the oxygen vacancy near the interface between Al₂O₃ and As-terminated In₀.₅Ga₀.₅As(001) (3.6 Å into the amorphous Al2O3 from interface 2, the lower As-terminated (001) face of In0.5Ga0.5As against Al2O3, at a site bonded to 3 Al) was studied in TASK (remark: one site in one model; a metastable level in HSE06; includes a wider rearrangement of the stack; not converged with the cell's size; the same calculation in HSE06 missed its lab check), where its thermodynamic charge-state transition energy (+1/0) from the valence band top of In₀.₅Ga₀.₅As equals 0.20 eV.